Computed values

compound & space group & functional & result \\
\hline
Na2LaFe3O9 & P-3m1 & r²SCAN & density ρ 5.21 g/cm3; cohesive energy (E$_{coh}$) 4.94 eV per atom; total density of states (TDOS) at E$_F$ 0.167 per eV per atom \\
IrSeI & F$\bar{4}$3m & r2SCAN+rVV10 & density ρ 8.26 g/cm3; energy relative to the most stable decomposition products 46 meV/atom; cohesive energy (E$_{coh}$) 4.17 eV per atom \\